Simulation summary

The (11-20) surface of Li2TaNbO6 [R-3] (10.4 Å film) was studied in HSE06@PBE (remark: doubtful: the cells may differ in a second way, such as a distortion that only some of them made, so their differences needn't come from the stated change), where its E_vac − E_VBM equals 8.02 eV. Within PET-OMat-S (machine-learned potential), Pb₂CGe [R3m, no. 160] is found to have a formation energy per atom of 0.98 eV per atom. Within PW91, half-Heusler yttrium platinum bismuth is found to have a V/N of 25.6 A^3/atom. P substituting for O (next to 2 Ru and 1 W) in WRuO4 [Cmmm] (25% P) was studied in PBEsol, where its electronic density of states near the Fermi level (within about 0.4 eV) equals 0.453 states/eV per atom. Within PBEsol+D3, the (10-10) surface of 2H-SiC [P63mc] (8.0 Å film, hydrogen-capped) is found to have a CBM depth below vacuum of 2.14 eV. Sc₃Cd(0001) surface [P6₃/mmc, no. 194] (slab thickness = 10.4 Å) was studied in PBE, where its mean nearest-neighbour (NN) spacing equals 3.133 Å, its slab thickness between the outermost nuclei equals 7.857 Å and its smallest interatomic separation equals 3.102 Å. The (11-20) surface of Be3ZnS2Se2 [R3m] (7.2 Å film) was studied in PBEsol, where its E_vac − E_VBM equals 5.96 eV. A Sb substitutional on Ta (Sb_{Ta}) in TaIrO₄ [Pmn2₁, no. 31] (x_Sb = 12.5%) was studied in r2SCAN+D3(BJ), where its electronic density of states near the Fermi level (within about 0.4 eV) equals 0.238 states/eV per atom.